{"formula": "GeSb2Te4", "case": "2D sheet", "xc": "rev-vdW-DF2", "remark": "doubtful", "electron effective mass m* [m_e]": 0.09}
{"formula": "K2NiF4-type Rb2MnF4", "xc": "DFT (LDA)", "electron effective mass m* [m_e]": 0.46}
{"formula": "rocksalt BaS", "sg": "Fm-3m, no. 225", "case": "+1.5% (001) biaxial strain, out-of-plane dimension fixed", "xc": "WC", "remark": "doubtful", "electron effective mass m* [m_e]": 0.40}
{"formula": "SnGeSeS3", "sg": "P1", "xc": "DFT-PBE", "electron effective mass m* [m_e]": 0.31}
{"formula": "InAlGaN3", "sg": "Cm", "xc": "r2SCAN+D3(BJ)", "electron effective mass m* [m_e]": 0.18}
{"formula": "YScIn2N4", "sg": "Fmmm", "xc": "vdW-DF", "electron effective mass m* [m_e]": 0.17}
{"formula": "CrMoO6", "case": "sheet, -1% biaxial strain in its plane", "xc": "DFT (LDA)", "electron effective mass m* [m_e]": 0.89}
{"formula": "Sn3GeO4", "sg": "Cm, no. 8", "xc": "rev-vdW-DF2", "electron effective mass m* [m_e]": 0.28}
{"formula": "La2YLuO6", "sg": "P3m1, no. 156", "xc": "revTPSS", "electron effective mass m* [m_e]": 1.50}
{"formula": "w-BN", "sg": "P63mc, no. 186", "case": "+1.2% [1-100] uniaxial strain", "xc": "revPBE", "electron effective mass m* [m_e]": 0.43}
{"formula": "Zn4Sn2SiGeO12", "sg": "R3, no. 146", "case": "at 5 GPa", "xc": "DFT-PBE", "electron effective mass m* [m_e]": 0.22}
{"formula": "YPaO4", "sg": "I41/amd, no. 141", "case": "ε_biax = +1.5% in the (001) plane", "xc": "DFT-r2SCAN", "electron effective mass m* [m_e]": 2.22}
{"formula": "LiInF4", "sg": "R-3m, no. 166", "xc": "PBE+D3(BJ)", "electron effective mass m* [m_e]": 0.58}
{"formula": "ScInN2", "sg": "Pmn21", "case": "+1.6% uniaxial strain along [001]", "xc": "r2SCAN+D3(BJ)", "electron effective mass m* [m_e]": 0.35}
{"formula": "GaAlP2", "sg": "P-4m2", "case": "-2.4% biaxial strain in the (100) plane", "xc": "DFT-PBEsol", "electron effective mass m* [m_e]": 0.40}
{"formula": "W2Mo2S5Se3", "sg": "Cm, no. 8", "case": "+6.75% [001]/[010] shear strain", "xc": "DFT (LDA)", "electron effective mass m* [m_e]": 0.57}
{"formula": "CsKMgSe2", "sg": "P-4m2, no. 115", "case": "at 3 GPa", "xc": "DFT (LDA)", "electron effective mass m* [m_e]": 0.37}
{"formula": "19H-SiC", "sg": "P3m1", "case": "+1.2% biaxial strain in the (0001) plane", "measured": "unstrained SiC (phase not stated): electron mass 0.6 m_e", "xc": "DFT-PBE", "electron effective mass m* [m_e]": 0.40}
{"formula": "Sn3N4", "sg": "P31c, no. 159", "xc": "DFT-PBE", "electron effective mass m* [m_e]": 0.10}
{"formula": "HfSi3C4", "sg": "P3m1, no. 156", "xc": "GFN1-xTB (tight binding)", "remark": "doubtful", "electron effective mass m* [m_e]": 2.80}
{"formula": "TaNb2AsO10", "sg": "Pm", "case": "-1% uniaxial strain along [010]", "xc": "SCAN", "electron effective mass m* [m_e]": 0.74}
{"formula": "arsenopyrite (FeAsS)", "case": "ε_biax = +1% in the (100) plane", "xc": "DFT (LDA)", "remark": "doubtful", "electron effective mass m* [m_e]": 2.91}
{"formula": "Ti2SiO6", "sg": "C2, no. 5", "case": "-1% [001] uniaxial strain", "xc": "AM05", "remark": "doubtful", "electron effective mass m* [m_e]": 1.49}
{"formula": "K2PdF4", "sg": "P4/mmm", "xc": "TPSS", "remark": "doubtful", "electron effective mass m* [m_e]": 2.79}
{"formula": "Li4SrSe2I2", "sg": "P4/mmm, no. 123", "xc": "mBJ", "electron effective mass m* [m_e]": 0.62}
{"formula": "K2SeBr6", "sg": "Fm-3m, no. 225", "xc": "DFT-r2SCAN", "electron effective mass m* [m_e]": 0.36}
{"formula": "CsBa2PI2", "sg": "P-6m2, no. 187", "case": "lattice parameters set to CsBa2PBr2 values", "xc": "LAK", "electron effective mass m* [m_e]": 0.53}
{"formula": "NaBiF6", "sg": "Fm-3m, no. 225", "case": "lattice parameters set to NaSbF6 values", "xc": "DFT-PBEsol", "electron effective mass m* [m_e]": 1.00}
{"formula": "SnSiC2", "sg": "P3m1, no. 156", "xc": "DFT-PBEsol", "electron effective mass m* [m_e]": 0.32}
{"formula": "Ge3Si3N8", "sg": "P-6, no. 174", "case": "ε_biax = -3% in the (0001) plane", "xc": "DFT-PBEsol", "electron effective mass m* [m_e]": 0.42}
{"formula": "HfSi4C5", "sg": "P3m1, no. 156", "xc": "GFN1-xTB (tight binding)", "remark": "doubtful", "electron effective mass m* [m_e]": 3.22}
{"formula": "MgHgZn3S5", "sg": "R3m, no. 160", "xc": "PW91", "electron effective mass m* [m_e]": 0.15}